{"compound": "amorphous HfO2 surface with an OH density of 6.7 nm⁻²", "system": "reaction SiH4 → SiH3* + H*, 1.19 nm² cell, gas at 10 Pa", "method": "transition-state theory on ωB97M-V//r2SCAN+rVV10", "remark": "r2SCAN+rVV10 missed its lab check on sticking probabilities; a higher saddle may lie on the way; one patch of a glass that a learned potential made; other bonds change too; the product can fall back, so it assumes a further step that takes 1 s; the saddle covers only part of the step; with estimated vibrations", "log10(net TOF / s⁻¹) at 150 °C, without competing reactions": -17.2, "log10(net TOF / s⁻¹) at 250 °C, without competing reactions": -16.3, "log10(net TOF / s⁻¹) at 350 °C, without competing reactions": -15.7, "log10(net TOF / s⁻¹) at 450 °C, without competing reactions": -15.3}
{"compound": "methylated amorphous SiO2 (a model of SiOCH), with 2.8 Si-CH3 and 1.4 OH per nm², carrying the product of O-H* + Mo(NtBu)2(NMe2)2 → O-Mo(NtBu)2(NMe2)* + HNMe2", "system": "reaction Mo(NtBu)2(NMe2)* + H2 → MoH(NtBu)(NHtBu)(NMe2)*, 1.45 nm² cell, gas at 10 Pa", "method": "transition-state theory on HSE06-D3(BJ)//r2SCAN+rVV10", "remark": "not checked against measurements; one patch of a glass that a learned potential made; the product can fall back, so it assumes a further step that takes 1 s; the reference surface relaxed to a lower form; the slab may have a lower form; with estimated vibrations", "log10(net TOF / s⁻¹) at 150 °C, without competing reactions": -15.3, "log10(net TOF / s⁻¹) at 250 °C, without competing reactions": -11.9, "log10(net TOF / s⁻¹) at 350 °C, without competing reactions": -11.0, "log10(net TOF / s⁻¹) at 450 °C, without competing reactions": -11.1}
{"compound": "amorphous Al2O3 with 7.2 OH per nm²", "system": "reaction nPrCOOH → C4H7O2* + H* (nPrCOOH = butanoic acid), 1.11 nm² cell, gas at 10 Pa", "method": "transition-state theory on rev-vdW-DF2//r2SCAN+rVV10", "remark": "this method missed its lab check on sticking probabilities; one patch of a glass that a learned potential made; other bonds change too; the product can fall back, so it assumes a further step that takes 1 s; the slab has a lower form", "log10(net TOF / s⁻¹) at 150 °C, without competing reactions": 0.6, "log10(net TOF / s⁻¹) at 250 °C, without competing reactions": -1.0, "log10(net TOF / s⁻¹) at 350 °C, without competing reactions": -3.2, "log10(net TOF / s⁻¹) at 450 °C, without competing reactions": -4.8}
{"compound": "H-capped silicon (100)-(2×1) surface, one H on each atom of the dimers", "system": "reaction SiH4 → SiH3* + H* (opening one of the surface's Si-Si bonds), 1.18 nm² cell, gas at 10 Pa", "method": "transition-state theory on ωB97M-V//r2SCAN+rVV10", "remark": "r2SCAN+rVV10 missed its lab check on sticking probabilities", "log10(net TOF / s⁻¹) at 150 °C, without competing reactions": -24.2, "log10(net TOF / s⁻¹) at 250 °C, without competing reactions": -19.1, "log10(net TOF / s⁻¹) at 350 °C, without competing reactions": -15.6, "log10(net TOF / s⁻¹) at 450 °C, without competing reactions": -13.0}
{"compound": "amorphous Si3N4 with 4.3 NH2 and 4.3 NH per nm²", "system": "reaction N-H* + HfCl4 → N-HfCl3* + HCl at a full inhibitor layer of dichlorodimethylsilane (bound by SiMe2Cl2 + H* → SiC2H6Cl* + HCl; 2.6 per nm²), 1.16 nm² cell, gas at 10 Pa", "method": "transition-state theory on HSE06-D3(BJ)//r2SCAN+rVV10", "remark": "not checked against measurements; its edge-sharing tetrahedra may be unusually reactive; one patch of a glass that a learned potential made; the slab has a lower form; with estimated vibrations", "log10(net TOF / s⁻¹) at 150 °C, without competing reactions": -7.4, "log10(net TOF / s⁻¹) at 250 °C, without competing reactions": -6.5, "log10(net TOF / s⁻¹) at 350 °C, without competing reactions": -5.8}
{"compound": "bare W(110)", "system": "reaction Hf(NMe2)4 → Hf(NMe2)3* + NMe2* (Hf(NMe2)4 = tetrakis(dimethylamido)hafnium) at a full inhibitor layer of 1,3-dimethylimidazol-2-ylidene (bound by IMe → C5H7N2* + ½ H2; 3.4 per nm²), less one molecule per cell,, 1.48 nm² cell, gas at 10 Pa", "method": "transition-state theory on r2SCAN+rVV10", "remark": "not checked against measurements; the product can fall back, so it assumes a further step that takes 1 s; with estimated vibrations", "log10(net TOF / s⁻¹) at 150 °C, without competing reactions": -25.7, "log10(net TOF / s⁻¹) at 250 °C, without competing reactions": -24.5, "log10(net TOF / s⁻¹) at 350 °C, without competing reactions": -23.7}
{"compound": "bare Ru(0001)", "system": "reaction Ru(chd)(CO)3 → Ru(chd)(CO)2* + CO* (Ru(chd)(CO)3 = tricarbonyl(1,3-cyclohexadiene)ruthenium) at a full inhibitor layer of (dimethylamino)trimethylsilane (bound by SiMe3(NMe2) → SiC5H14N* + ½ H2; 1.9 per nm²), 1.57 nm² cell, gas at 10 Pa", "method": "transition-state theory on rev-vdW-DF2//r2SCAN+rVV10", "remark": "not checked against measurements; from a constrained structure, not a true saddle; the inhibitors move aside, over an unknown barrier; the rate leaves out the wait in a deeper state, so may be far too fast; the top may be a constrained point on the way into the layer; with estimated vibrations", "log10(net TOF / s⁻¹) at 150 °C, without competing reactions": 0.0, "log10(net TOF / s⁻¹) at 250 °C, without competing reactions": -0.4, "log10(net TOF / s⁻¹) at 350 °C, without competing reactions": -0.6}
{"compound": "pristine Mo(110)", "system": "reaction Mo(CO)6 → Mo(CO)6* (between the inhibitors) at a full inhibitor layer of trimethylamine (bound by NMe3 → C3H8N* + ½ H2; 3.3 per nm²), 1.54 nm² cell, gas at 10 Pa", "method": "transition-state theory on rev-vdW-DF2//r2SCAN+rVV10", "remark": "not checked against measurements; from a constrained structure, not a true saddle; the top may be a constrained point on the way into the layer; with estimated vibrations", "log10(net TOF / s⁻¹) at 150 °C, without competing reactions": -1.0, "log10(net TOF / s⁻¹) at 250 °C, without competing reactions": -1.2, "log10(net TOF / s⁻¹) at 350 °C, without competing reactions": -1.2}
{"compound": "pristine Cu(111)", "system": "reaction [C4H4N]* + Hf(NMe2)4 → NMe2* + [C4H4N]Hf(NMe2)3* (Hf(NMe2)4 = tetrakis(dimethylamido)hafnium) at a full inhibitor layer of pyrrole (bound by pyrrole → C4H4N* + ½ H2; 4.0 per nm²), less one molecule per cell,, 1.48 nm² cell, gas at 10 Pa", "method": "transition-state theory on optB88-vdW//r2SCAN+rVV10", "remark": "not checked against measurements; the product can fall back, so it assumes a further step that takes 1 s; with estimated vibrations", "log10(net TOF / s⁻¹) at 150 °C, without competing reactions": -1.3, "log10(net TOF / s⁻¹) at 250 °C, without competing reactions": -4.6, "log10(net TOF / s⁻¹) at 350 °C, without competing reactions": -6.8}
{"compound": "amorphous Ta2O5 surface with an OH density of 4.7 nm⁻²", "system": "reaction C5H7O2* + H* → Hacac at a full inhibitor layer of acetylacetone (enol) (bound by Hacac + OH* → C5H7O2* + H2O; 3.1 per nm²), 1.27 nm² cell", "method": "transition-state theory on HSE06-D3(BJ)//r2SCAN+rVV10", "remark": "r2SCAN+rVV10 missed its lab check on layers' densities and losses; a higher saddle may lie on the way; one patch of a glass that a learned potential made; other bonds change too; the loss may only thin the layer; the slab has a lower form", "log10(net TOF / s⁻¹) at 150 °C, without competing reactions": 0.2, "log10(net TOF / s⁻¹) at 250 °C, without competing reactions": 2.7, "log10(net TOF / s⁻¹) at 350 °C, without competing reactions": 4.5, "log10(net TOF / s⁻¹) at 450 °C, without competing reactions": 5.8}
{"compound": "hydroxylated m-ZrO2(-111) with 4.5 bridging OH/nm²", "system": "reaction hexyne → C6H10* (in which its C bonds to the surface's O; hexyne = 3-hexyne), 1.33 nm² cell, gas at 10 Pa", "method": "transition-state theory on rev-vdW-DF2//r2SCAN+rVV10", "remark": "this method missed its lab check on sticking probabilities; the product can fall back, so it assumes a further step that takes 1 s; with estimated vibrations", "log10(net TOF / s⁻¹) at 150 °C, without competing reactions": -12.6, "log10(net TOF / s⁻¹) at 250 °C, without competing reactions": -13.1, "log10(net TOF / s⁻¹) at 350 °C, without competing reactions": -13.4, "log10(net TOF / s⁻¹) at 450 °C, without competing reactions": -13.6}
{"compound": "pristine (100) surface of TiN", "system": "reaction Ru(EtCp)(dmpd) → Ru(dmpd)* + EtCp* (Ru(EtCp)(dmpd) = (2,4-dimethylpentadienyl)(ethylcyclopentadienyl)ruthenium) at a full inhibitor layer of acetic acid (bound by AcOH → C2H3O2* + ½ H2; 5.6 per nm²), 1.78 nm² cell, gas at 10 Pa", "method": "transition-state theory on r2SCAN+rVV10", "remark": "not checked against measurements; a surface atom is drawn up, over an unknown barrier; from a constrained structure, not a true saddle; its electronic state is in doubt; the final products' energy is unknown; with estimated vibrations", "log10(net TOF / s⁻¹) at 150 °C, without competing reactions": -73.9, "log10(net TOF / s⁻¹) at 250 °C, without competing reactions": -60.0, "log10(net TOF / s⁻¹) at 350 °C, without competing reactions": -50.5}
{"compound": "amorphous MoO3 with 4.1 OH/nm² (model of the native oxide on Mo)", "system": "reaction O-H* + Ru(acac)2(CO)2 → O-Ru(acac)(CO)2* + Hacac (Ru(acac)2(CO)2 = bis(acetylacetonato)dicarbonylruthenium), 1.46 nm² cell, gas at 10 Pa", "method": "transition-state theory on HSE06-D3(BJ)//r2SCAN+rVV10", "remark": "r2SCAN+rVV10 missed its lab check on sticking probabilities; an upper limit; from a constrained structure, not a true saddle; one patch of a glass that a learned potential made; with estimated vibrations", "log10(net TOF / s⁻¹) at 150 °C, without competing reactions": -1.4, "log10(net TOF / s⁻¹) at 250 °C, without competing reactions": -2.1, "log10(net TOF / s⁻¹) at 350 °C, without competing reactions": -2.5, "log10(net TOF / s⁻¹) at 450 °C, without competing reactions": -2.8}